First-principles data

| Compound | Space group | System | Method | Remark | Result |
|---|---|---|---|---|---|
| CoIn₆Mn₅ | Immm | - | SevenNet-0 (machine-learned potential) | - | average volume per atom 19.5 Å3/atom |
| Mn3FeAl4 | P4/mmm | -3% uniaxial strain along [001] | PET-OMat-S (machine-learned potential) | doubtful: it relaxed to a cell whose proportions differ from the given one's by over 8% | strain-induced change in total energy 1.456 meV atom⁻¹; σ (uniaxial, tension positive) -0.947 GPa |
| AlAsIn₃N₃ | Pm | - | PET-OMAD-S (machine-learned potential) | doubtful: it includes the strain energy of another functional's geometry | E_f -0.17 eV per atom |
| CuAuLi8 | I41/a | -0.5% biaxial strain in the (001) plane | optPBE-vdW | - | average volume per atom 16.0 Å3/atom |